First-principles data

| compound | symmetry | system | method | remark | result |
|---|---|---|---|---|---|
| orthorhombic Ga3NiPt4La2 | C222, orthorhombic | - | HSE12 | - | density of states within about 0.4 eV of the Fermi level 0.370 states/eV per atom |
| W3VS7Se | P3m1 | neutral W vacancy (site 3 of 3), 36-atom cell | HSE06+D3(BJ) | - | density of states within about 0.4 eV of the Fermi level 0.158 states/eV per atom; spin polarisation near the Fermi level 3.79 %; net spin moment of the cell 3.926 μB; largest spin moment on one atom 1.104 μB |
| trigonal ZnAg7Au3 | P3, trigonal | neutral native Au interstitial (Au_{i}), 33-atom supercell | mBEEF | doubtful | density of states within about 0.4 eV of the Fermi level 0.246 states/eV per atom |
| Ca3Pd2 | P4/mbm | neutral Pd vacancy, 30-atom cell | vdW-DF3-opt2 | - | density of states within about 0.4 eV of the Fermi level 0.490 states/eV per atom |
| orthorhombic AlRu2LaO6 | Pmn21, orthorhombic | Y substitutional on La (YLa), on 1 of 4 sublattice sites | r2SCAN | - | density of states within about 0.4 eV of the Fermi level 0.579 states/eV per atom |
| TaGe2 | P3212 | Co substituting for Ge, 1 in 18 | HSE03 | - | density of states within about 0.4 eV of the Fermi level 0.255 states/eV per atom; spin polarisation near the Fermi level -1.91 %; net spin moment of the cell 1.876 μB; largest spin moment on one atom 1.931 μB |
| tetragonal ScBaAs | P4/nmm, tetragonal | - | TM | - | density of states within about 0.4 eV of the Fermi level 1.032 states/eV per atom |
| monoclinic TaZr2HfSe8 | P2/m, monoclinic | - | LDA | - | density of states within about 0.4 eV of the Fermi level 0.334 states/eV per atom |